Computed values

We ran rev-vdW-DF2 on solid Tb(diglyme)(hfac)3 (molecular crystal, space group Pna21, 4 formula units per primitive cell) (remark: this method missed its lab check on differences between like compounds; this functional's sublimation energies depend on the pseudopotentials) and found that its static sublimation energy (no vibrations) is 147.2 kJ/mol, its sublimation enthalpy at 298 K (estimated as the static energy minus 2RT) is 142.3 kJ/mol, its energy to separate the crystal into unrelaxed molecules is 157.2 kJ/mol and its energy change of a free molecule on relaxing from its shape in the crystal is -10.0 kJ/mol.

We ran rev-vdW-DF2 on solid Fe(C17H29)(C13H19) (C17H29 has SMILES CC(C)(C)c1cc(C(C)(C)C)[c-](C(C)(C)C)c1, C13H19 has SMILES C=C(C)[CH-]C1=CCC2CC1C2(C)C) (molecular crystal, space group P212121, 4 formula units per primitive cell) (remark: this method missed its lab check on differences between like compounds; this functional's sublimation energies depend on the pseudopotentials) and found that its static sublimation energy (no vibrations) is 141.6 kJ/mol, its sublimation enthalpy at 298 K (estimated as the static energy minus 2RT) is 136.6 kJ/mol, its energy to separate the crystal into unrelaxed molecules is 144.5 kJ/mol and its energy change of a free molecule on relaxing from its shape in the crystal is -2.9 kJ/mol.

When solid Ba(C11H14F6NO3)2 (C11H14F6NO3 has SMILES CCOCCOCCN=C(C=C([O-])C(F)(F)F)C(F)(F)F) (molecular crystal, space group P21, 4 formula units per primitive cell) is calculated with r2SCAN+rVV10//rev-vdW-DF2 (remark: the same calculation in rev-vdW-DF2 missed its lab check on differences between like compounds), the static sublimation energy (no vibrations) is 209.7 kJ/mol and the sublimation enthalpy at 298 K (estimated as the static energy minus 2RT) is 204.7 kJ/mol.

We ran r2SCAN+rVV10//rev-vdW-DF2 on the sublimation 1/2 Ca2(C9H21N2O)2(hmds)2(s) → CaC15H39N3OSi2(g) (C9H21N2O has SMILES CCC([O-])(CN(C)C)CN(C)C) (molecular crystal, space group Pbca, 4 formula units per primitive cell, hypothetical packing copied from the Sr analogue) (remark: the same calculation in rev-vdW-DF2 missed its lab check on differences between like compounds) and found that its static sublimation energy (no vibrations) is 219.9 kJ/mol and its sublimation enthalpy at 298 K (estimated as the static energy minus 2RT) is 214.9 kJ/mol.